## AlSb (F-43m) at a substitutional C doping level of 5.4×10²⁰ cm⁻³ (Sb-site dopant fraction x = 3.12%), periodic array of neutral dopants, at the undoped r2SCAN+rVV10 lattice, no spin-orbit coupling
TASK on r²SCAN geometries results
remark: not checked against measurements
dopant scattering strength for holes 0.21 eV from the band edge at scattering vector 0.51 Å⁻¹, as rms matrix element times cell volume: 110 eV Å³

## amorphous SiO2 with one OH group to six Si (modelled as Si36O75H6), reaction Si-O + HBr → Si-Br + H-O of one molecule with one Si-O bond, at one 1.61 Å bond picked as typical, with the attacked Si bonded to 4 O, and the leaving O to 2 Si at an angle of 170° to the bond
PBE0-D3(BJ) on r²SCAN+rVV10 geometries results
remark: not checked against measurements; the glass is a bond-switching model
reactant complex energy with respect to the isolated molecule and the empty glass: -0.23 eV

## Si0.5Ge0.5(100), with OH on each dimer's Si and H on its Ge, on alternate sides of the row, reaction O-H* + Si2Cl6 → O-Si(SiCl3)Cl2* + HCl (first ligand exchange; SiCl3 = trichlorosilyl), 1.22 nm² cell
ωB97M-V//r²SCAN+rVV10 results
remark: not checked against measurements; one random arrangement of the alloy
precursor-state adsorption energy before reaction (negative = bound): -0.70 eV
ΔE_rxn from the separated reactants to the separated products: -0.72 eV
ΔE_rxn from the separated reactants to the separated products, at the most favourable site found: -0.81 eV
energy change from separated reactants to products still adsorbed on the surface: -1.02 eV
desorption energy of the gaseous product: 0.29 eV

## gallium monophosphide, H interstitial, net spin 0 μB at charge +1 and 1 μB at charge 0, in a metastable form at charge +1
HISS results
remark: one charge is never the lowest (negative U)
ΔQ in the one-dimensional configuration coordinate diagram (+1/0): 3.73 amu^½ Å
largest atomic displacement between the +1 and 0 charge states: 0.42 Å

## niobium(III) nitride [P-6m2], K at the Nb position
r2SCAN meta-GGA results
remark: a structure wasn't relaxed in its final electronic state
net Bader charge of potassium: 0.57 e
K site moment, m(K): 0.04 μ_B
relaxation volume ΔV_rel: 6.1 Å³
closest K-N contact: 2.40 Å
closest K-Nb contact: 2.86 Å

## elemental silicon, complex of substitutional Se and the Cl interstitial, charge 0, Cs symmetry, local vibrational mode: the only one, mainly a stretch of Si-Cl
HSE06 at r²SCAN's lattice results
harmonic mode frequency ω (64-site supercell, Brillouin zone sampled at one point): 561 cm^-1

## Ti substituting for Al at the coincidence interface of NiAl(110) with two sheets of graphene, substituting on the most compressed Al site, one solute atom per 1.04 nm², matched at 9:20 surface cells, rotated by 30°, graphene strained by 0.8% and -1.2%
r²SCAN+rVV10 results
remark: not checked against measurements; an idealized interface, with no sites tried inside the graphene
segregation energy relative to a substitutional site in bulk NiAl (negative = favorable segregation): -0.18 eV

## aqueous reaction HF + C6H10O3Si2 (SMILES O[Si](O)(O[SiH3])c1ccccc1) → SiH3(OH) + C6H7FO2Si (SMILES O[Si](O)(F)c1ccccc1), undissociated molecules at 1 mol/L in pure water, no explicit solvent
DLPNO-CCSD(T)/CBS//B3LYP-D4 plus ωB97M-V/SMD solvation results
remark: checked against only a few measurements; the continuum hydrates HF too weakly
free-energy change ΔG from reactants to products at 25 °C: -27.3 kJ mol⁻¹

## rutile tin(IV) oxide, vanadium at the Sn position, in its lowest form at each charge
HSE06 hybrid DFT results
remark: not checked against measurements
charge-state +1 relaxation volume, Fermi level pinned to the valence band edge: -7.9 Å³
relaxation volume ΔV_rel of the +1 charge state, Fermi energy at the conduction band edge: 0.9 Å³
∂E^f/∂ε_biax, (001) plane, tensile ε > 0, q = +1, EF = VBM: 93 meV/%
strain derivative of the defect formation energy under uniaxial tension along [100], charge state +1, Fermi level at the VBM: 19 meV/%

## wurtzite AlN with Si on 6.25% of the cation sites and compensating vacancies on 2.08% of the cation sites, (0001) film at -3% biaxial strain, one quasi-random Al44Si3N48 cell, uniform polarization reversal through the layered hexagonal structure
r²SCAN+rVV10 results
remark: not checked against measurements
activation barrier for ferroelectric switching: 638.6 meV per formula unit
relative energy of the reversed state (initial state = 0, dopants not redistributed): -0.2 meV per formula unit
spontaneous polarization Ps (half the switched charge along c): 151.5 μC cm⁻²

## adsorbate-free Al(111) surface, ordered monolayer of the alcohol C10H5F17O (R-OH → RO* + ½ H2, R = 1H,1H,2H,2H-perfluorodecyl), 3.63 molecules per nm², 1 per cell
rev-vdW-DF2 results
total number of gauche linkages in the tails: 0 per cell
avg. no. of bonds to substrate: 3 per molecule
average length of the bonds between the molecule's oxygen and surface aluminum: 2.07 Å

## P42/nmc tetragonal ZrO₂ containing 6.25% strontium and 12.5% niobium on the metal sites, stress-free, one quasi-random Zr26Nb4Sr2O64 cell
r²SCAN+rVV10 results
remark: not checked against measurements; the tetragonal cell is distorted, and is tetragonal only on average
mean electronic dielectric constant: 5.07

## zirconium(III) nitride [Fm-3m], Be diffusing by the vacancy mechanism, on N's site, paired with a vacancy of N
r2SCAN meta-GGA results
remark: not checked against measurements; activation energies built on it missed their lab check
migration barrier in all three dimensions: 3.57 eV
highest transition-state energy among the impurity hops, referenced to the ground-state impurity–vacancy complex: 3.57 eV

## normally bonded Si-Si pair near the interface between SiO₂ and the (001) face of Si₀.₇₅Ge₀.₂₅ constrained to the Si in-plane lattice parameter, 1.5 Å into the Si0.75Ge0.25 from interface 1, total charge +1, reaction: Si-H-Si → Si-Si + H on a nearby anion
HISS results
remark: one path at one site in one model; not checked against measurements
forward barrier height: 2.04 eV
energy of the transition state relative to the final state: 1.78 eV
energy change of the reaction (products minus reactants): 0.26 eV

## aluminium nitride, complex of Mg at the Al position and Si at the Al position, charge +1, spin 1/2, about C1 symmetry, nucleus: N with 4 Al at 1.89 to 1.90 Å, 2.91 Å from the atom with the most spin
r²SCAN on HSE06 geometries results
CQ(¹⁴N): 0.41 MHz
spin density integrated over the atom's Voronoi cell: 0.063 electrons

## gaseous HfI3, 10 Pa in 100 Pa of N2
unimolecular rate theory on CCSD(T)//PBE0-D3(BJ) results
remark: the same calculation in ωB97M-V missed its lab check on main-group rates
upper bound on the total one-step unimolecular decomposition rate constant, as log10(k/s⁻¹), at 100 °C: -33.8
upper bound on the total one-step unimolecular decomposition rate constant, as log10(k/s⁻¹), at 200 °C: -24.0
upper bound on the total one-step unimolecular decomposition rate constant, as log10(k/s⁻¹), at 300 °C: -17.7
upper bound on the total one-step unimolecular decomposition rate constant, as log10(k/s⁻¹), at 400 °C: -13.4

## corundum (aluminum(III) oxide), Re at the Al position, net spin 2 μB at charge 0 and 1 μB at charge -1
HISS results
remark: such values missed their lab check
ΔE_rel at q = 0, initial geometry q = -1: 1.19 eV
Huang–Rhys factor for lattice relaxation after the charge-state change -1 → 0, evaluated in charge state 0: 15
effective mode energy in charge state 0, one-dimensional 0/-1 configuration coordinate: 68 meV
ΔE_rel at q = -1, initial geometry q = 0: 1.13 eV
Huang–Rhys factor for lattice relaxation after the charge-state change 0 → -1, evaluated in charge state -1: 15
effective mode energy in charge state -1, one-dimensional 0/-1 configuration coordinate: 65 meV

## Rh [Fm-3m], randomly placed Ag atoms on Rh sites, 12.0 per 100 lattice sites, atoms at rest, averaged over directions
LDA + Kubo-Greenwood on PBEsol geometries results
electrical resistivity in the T → 0 limit: 24.9 μΩ-cm
ρ_res/c (c = defect concentration): 2.1 μΩ cm per % of sites

## reaction Ir(EtCp)(chd)* → Ir(chd)* + (EtCp)* on Ir(111) precovered with 7.4 O per nm², 1.61 nm² cell, chd: 1,3-cyclohexadiene
harmonic transition-state theory on r²SCAN+rVV10//rev-vdW-DF2 results
remark: the same calculation in rev-vdW-DF2 missed its lab check on clean surfaces' barriers; includes a transfer of charge that depends on the cell, and is probably overstated; an adsorbed state may be short-lived; only an estimate, as no saddle converged; may be too fast, as any rise to the separated fragments isn't counted
log10(k1/s⁻¹), forward step, T = 200 °C: 5.5
log10(k1/s⁻¹), forward step, T = 300 °C: 6.5
log10(k1/s⁻¹), forward step, T = 400 °C: 7.2

## gallium monoarsenide, complex of Be at the Ga position and the Li interstitial, charge 0, C3v symmetry, local vibrational mode: the 2nd highest of 4, 2-fold degenerate
r2SCAN meta-GGA results
remark: may depend on the cell's size and k-points
harmonic isotope shift for ⁷Li → ⁶Li substitution at the defect Li site: 2.8 cm^-1

## Al4Sb3As [P-43m], B on Sb's site, an ordered alloy
DD-RSH-CAM results
remark: not converged with the cell's size
photoluminescence linewidth at room temperature for recombination of a conduction-band electron with the defect in charge state -1: 0.30 eV

## bare Pt(111), ordered monolayer of the amine C12H27N (R-NH2 → RNH2*, R = dodecyl), 5 molecules per nm², 1 per cell
r²SCAN+rVV10 on rev-vdW-DF2 geometries results
remark: not checked against measurements
energy change per molecule on reaction of the gas with the uncoated surface (negative if energy is released): -2.00 eV
work function Φ of the uncoated substrate: 5.84 eV

## gaseous Ir(acac)3, name: tris(acetylacetonato)iridium
G0W0@ωB97X-D3(BJ)//ωB97X-D3(BJ) results
remark: not checked against measurements
EB of occupied level 1 (numbered from the HOMO, degenerate levels grouped): 7.3 eV
EB of occupied level 2 (numbered from the HOMO, degenerate levels grouped): 7.5 eV
EB of occupied level 3 (numbered from the HOMO, degenerate levels grouped): 8.4 eV
EB of occupied level 4 (numbered from the HOMO, degenerate levels grouped): 8.7 eV
EB of occupied level 5 (numbered from the HOMO, degenerate levels grouped): 9.7 eV
EB of occupied level 6 (numbered from the HOMO, degenerate levels grouped): 10.2 eV

## amorphous SiO_x (x = 1.5) in a supercell of composition Si₄₄O₆₆, one HF molecule, at one cell's bottleneck, in a ring of 7 Si and 7 O atoms, centred 2.33 Å from the nearest atom of the undisturbed glass, closest contact H to O 1.53 Å
PBE0-D3(BJ) on r²SCAN+rVV10 geometries results
remark: not checked against measurements; the glass is a bond-switching model
permeation barrier (highest point on the lowest-barrier path through the glass, relative to the free gas): 0.21 eV
diffusion barrier (highest point on the lowest-barrier path through the glass, relative to the lowest-energy site): 0.68 eV